- S on the Si site at the (114)[1-10] symmetric tilt grain boundary in C11b MoSi$_2$, one solute atom per 0.81 nm²: DFT (PBEsol) (remark: not checked against measurements) segregation energy at the most stable site, relative to a substitutional site in bulk MoSi$_2$ (negative = favorable segregation) -1.17 eV